| formula | symmetry | case | theory | hole effective mass (harmonic mean over directions) [m_0] | strain energy [meV atom⁻¹] | σ (uniaxial, tension positive) [GPa] |
|---|---|---|---|---|---|---|
| BaSnS2 | P21/c | +2% uniaxial strain along [010] | DFT (PBEsol) | 0.388 | 1.374 | 0.765 |